Calculated properties

Crystal	Space group	Theory	Result
Nb<sub>5</sub>Ta<sub>2</sub>Ti<sub>2</sub>	P-1, #2	r²SCAN	closest Nb–Nb contact distance 2.77 Å; distance between the nearest titanium and niobium atoms 2.80 Å; distance between the nearest tantalum and niobium atoms 2.82 Å
Ag<sub>2</sub>AsBaGe	I4mm, #107	r²SCAN	distance between the nearest germanium and arsenic atoms 2.50 Å; distance between the nearest silver and germanium atoms 2.66 Å; distance between the nearest barium and arsenic atoms 3.43 Å
HfPt<sub>12</sub>Sn<sub>3</sub>	P4/mmm, #123	r²SCAN	distance between the nearest hafnium and platinum atoms 2.81 Å; closest Pt–Pt contact distance 2.81 Å; distance between the nearest platinum and tin atoms 2.84 Å
Mg<sub>2</sub>Sn<sub>2</sub>Y	Cmcm, #63	r²SCAN	distance between the nearest magnesium and tin atoms 2.97 Å; closest Sn–Sn contact distance 3.13 Å; distance between the nearest yttrium and tin atoms 3.20 Å
Rb4ZnSi2O7	P-1	r²SCAN	distance between the nearest silicon and oxygen atoms 1.60 Å; distance between the nearest zinc and oxygen atoms 2.01 Å; distance between the nearest rubidium and oxygen atoms 2.80 Å
As<sub>2</sub>Cs<sub>2</sub>MgZn	Ibam, #72	r2SCAN+rVV10	distance between the nearest zinc and arsenic atoms 2.62 Å; distance between the nearest magnesium and arsenic atoms 2.70 Å; distance between the nearest cesium and arsenic atoms 3.48 Å
La<sub>2</sub>Rh<sub>9</sub>Y	R-3m, #166	r²SCAN	closest Rh–Rh contact distance 2.60 Å; distance between the nearest yttrium and rhodium atoms 3.04 Å; distance between the nearest lanthanum and rhodium atoms 3.06 Å
ClCuF	Pmmn, #59	r2SCAN+U+rVV10	distance between the nearest copper and fluorine atoms 2.04 Å; distance between the nearest copper and chlorine atoms 2.22 Å